Calculated properties

crystal  symmetry  method  result
LaCeCu2O2Te2  P4mm  DFT (r2SCAN)  average QTAIM charge of La 2.01 e; average QTAIM charge of Ce 1.99 e; average QTAIM charge of Cu 0.23 e; average QTAIM charge of O -1.35 e; average QTAIM charge of Te -0.88 e
CaIr3Si2  P6/mmm  DFT (r2SCAN)  average QTAIM charge of Ca 1.47 e; average QTAIM charge of Ir -1.24 e; average QTAIM charge of Si 1.12 e
Ta4MoS8  P63/mmc  DFT (r2SCAN)  average QTAIM charge of Ta 1.66 e; average QTAIM charge of Mo 1.38 e; average QTAIM charge of S -1.00 e
La3GaCrS7  P63  DFT (r2SCAN)  average QTAIM charge of La 1.95 e; average QTAIM charge of Ga 1.31 e; average QTAIM charge of Cr 1.19 e; average QTAIM charge of S -1.19 e
Zr3Al4C6  R-3m  DFT (r2SCAN)  average QTAIM charge of Zr 2.02 e; average QTAIM charge of Al 2.37 e; average QTAIM charge of C -2.59 e
RbSnS3  P-1  r²SCAN+rVV10  average QTAIM charge of Rb 0.84 e; average QTAIM charge of Sn 1.63 e; average QTAIM charge of S -0.82 e
In2SnAs3  Imm2  r²SCAN+rVV10  average QTAIM charge of In 0.80 e; average QTAIM charge of Sn 0.71 e; average QTAIM charge of As -0.77 e
KLi3PbO4  P-1  DFT (r2SCAN)  average QTAIM charge of K 0.83 e; average QTAIM charge of Li 0.89 e; average QTAIM charge of Pb 1.93 e; average QTAIM charge of O -1.35 e
thallium manganese chloride (TlMnCl3)  Pnma  r²SCAN+U+rVV10  average QTAIM charge of Tl 0.76 e; average QTAIM charge of Mn 1.45 e; average QTAIM charge of Cl -0.74 e
PbCu(SO4)(OH)2  P21/m  r²SCAN+U+rVV10  average QTAIM charge of Pb 1.54 e; average QTAIM charge of Cu 1.25 e; average QTAIM charge of H 0.63 e; average QTAIM charge of S 4.05 e; average QTAIM charge of O -1.35 e
Zr2Ru12P7  P-6  DFT (r2SCAN)  average QTAIM charge of Zr 1.79 e; average QTAIM charge of Ru -0.10 e; average QTAIM charge of P -0.34 e
Rb3Pu2TiSe6  C2/m  r²SCAN+rVV10  average QTAIM charge of Rb 0.78 e; average QTAIM charge of Pu 1.72 e; average QTAIM charge of Ti 1.64 e; average QTAIM charge of Se -1.24 e